DFT (PBE) predicts that NiAs-type palladium antimonide(11-20) (8.1 Å thick film) (remark: doubtful: it includes the strain energy of another functional's geometry) has a surface energy γ of 0.70 J m-2. DFT (PBEsol) gives aluminum nitride(11-20) (9.4 Å thick film) (remark: doubtful: it includes the strain energy of another functional's geometry) a surface energy γ of 2.39 J m-2. revPBE predicts that YSc2N3(010) (Immm, orthorhombic) (4.7 Å thick film) (remark: doubtful: it includes the strain energy of another functional's geometry) has a surface energy γ of 0.95 J m-2. PET-OMat-S (machine-learned potential) gives FeTi2S2Se2(001) (C2/m, monoclinic) (10.5 Å thick film) a surface energy γ of 1.12 J m-2.